Simulation summary

We ran rev-vdW-DF2 on Ni(CH₂CHCH₂)₂ on the Ni/Si-terminated (111) surface of NiSi at an initial I coverage of 5.2 atoms nm⁻² (1.16 nm² of surface per periodic cell) (remark: the layer rearranges into a higher form than its reference, and a lower one may exist) and found that its net Bader charge on the adsorbate is -1.22 e, its work function change on adsorption is -0.40 eV and its highest harmonic wavenumber of the adsorbate is 3129 cm-1.